{"formula": "amorphous InGaZnO₄ quenched at 270 K/ps", "case": "Zn atom (bonded to 3 O; to 4 O without the defect; 3.73 Å from the defect) at an O vacancy (charge +2; the missing O was bonded to 1 In, 1 Ga and 1 Zn; nearest metals Zn at 2.1 Å, In at 2.5 Å, Ga at 3.0 Å, Ga at 3.1 Å and Ga at 3.5 Å)", "xc": "HSE06 on r²SCAN geometries", "remark": "such values missed their lab check; a learned potential made the glass", "⁶⁷Zn C_Q [MHz]": 43.2}